Simulation summary

* solution-phase equilibrium NO₃⁻ + [Ru(H₂O)₆]²⁺ ⇌ [Ru(NO₃)(H₂O)₅]⁺ + H₂O (solvent: water), ligand, in any protonation state: nitrate: PBE0-D3(BJ)/SMD//B3LYP-D4 with 12 explicit outer waters (remark: the same calculation in ωB97M-V/SMD missed its lab check; the method's mean absolute error on like measurements is 2.2 log units; a structure keeps a stray imaginary mode) log K for binding at 25 °C 4.9
* [Au(H₂O)₂]⁺(aq) + C₃H₃N₂⁻(aq) ⇌ [Au(C₃H₄N₂)(OH)](aq) + H₂O, ligand, in any protonation state: imidazole: ωB97M-V/SMD//B3LYP-D4 with 12 explicit outer waters (remark: this method missed its lab check; the method's mean absolute error on like measurements is 1.8 log units) log K for binding at 25 °C 20.2, standard reaction Gibbs energy at 25 °C -115.4 kJ/mol
* the aqueous equilibrium [Ga(H2O)6]³⁺ + C3H5NO2S²⁻ ⇌ [Ga(C3H5NO2S)(H2O)3]⁺ + 3 H2O, ligand, in any protonation state: L-cysteinate: ωB97M-V/SMD//B3LYP-D4 with 12 explicit outer waters (remark: this method missed its lab check; the method's mean absolute error on like measurements is 1.8 log units) log K for binding at 25 °C 16.1, standard reaction Gibbs energy at 25 °C -92.1 kJ/mol
* the aqueous equilibrium [Cu(H2O)4]⁺ + C6H12NO4⁻ ⇌ [Cu(C6H12NO4)(H2O)] + 3 H2O, ligand, in any protonation state: bicinate: r²SCAN-D4/SMD//B3LYP-D4 with no outer waters (remark: the same calculation in ωB97M-V/SMD missed its lab check; the method's mean absolute error on like measurements is 8.8 log units) log K for binding at 25 °C 12.0